Simulation summary

Calculations on a strontium-on-hafnium substitution (SrHf) in monoclinic hafnia (charge -1, spin 1/2, about C1 symmetry, nucleus: Hf with 7 O at 2.03 to 2.28 Å, 3.89 Å from the atom with the most spin) with PBEsol on HSE06 geometries (remark: this charge is never the stable one; the isotropic part lacks core polarization) yield a ¹⁷⁷Hf Fermi contact hyperfine interaction of 3.38 MHz and a ¹⁷⁷Hf dipolar HFC A_dip (A∥ = A_iso + 2A_dip) of 3.83 MHz.